Calculated properties

| compound | symmetry | functional | MAE density [MJ/m³] | magneto-crystalline anisotropy energy E_MCA [meV per magnetic atom] | magnetization due to electron spin [T] |
|---|---|---|---|---|---|
| Ti2CrPt | P4/mmm, no. 123 | r²SCAN + spin-orbit coupling | -0.55 | -0.20 | 0.06 |